compound	system	functional	remark	quadrupole coupling C_Q of ⁷¹Ga [MHz]	field-gradient asymmetry η
reduced-density amorphous InGaZnO4 (ρ = 5.24 g cm⁻³)	Ga atom (neighbours O at 1.80, 1.84, 1.86 and 1.88 Å; nearest metal Zn at 3.15 Å; 2.41 Å from the defect) at interstitial H (charge +1; as a hydroxyl; nearest metals Ga at 2.4 Å, In at 2.6 Å, Zn at 3.2 Å, Zn at 3.4 Å and Ga at 3.8 Å)	LAK on r²SCAN geometries	such values missed their lab check; a learned potential made the glass; the structure isn't a minimum in HSE06	15.4	0.62